According to HSE06 on r²SCAN geometries, an O atom (bonded to 1 In and 2 Ga; 2.68 Å from the defect) at an O vacancy (charge 0; the missing O was bonded to 3 In and 1 Ga; nearest metals In at 1.4 Å, Ga at 2.1 Å, In at 2.3 Å, In at 2.6 Å and Zn at 3.3 Å) in non-crystalline In–Ga–Zn oxide with [In]:[Ga]:[Zn] = 3:2:1 (remark: such values missed their lab check; a learned potential made the glass; it may ionize in a larger cell; the sign means little, as η is near 1) has a quadrupole coupling C_Q of ¹⁷O of -5.30 MHz. According to RPBE on r²SCAN geometries, Au on Al's site in TiAl3 (space group I4/mmm) (the lowest of the inequivalent sites, rich limits set by the pure elements or spontaneous vacancies, ignoring other compounds) (remark: not checked against measurements) has a solution energy (Ti-rich, Au from bulk Au) of -0.40 eV and a solution energy (Al-rich, Au from bulk Au) of 0.11 eV.